Computed values

PET-OMat-S (machine-learned potential) gives a (10-10)-oriented surface of wurtzite zinc monosulfide (slab thickness = 6.7 Å) a surface energy of 0.36 J/m2.
PBEsol+D3(BJ) predicts that the (11-20) surface of Al2PAs in R3m (5.9 Å film) (remark: doubtful: it includes the strain energy of another functional's geometry) has a surface energy of 1.20 J/m2.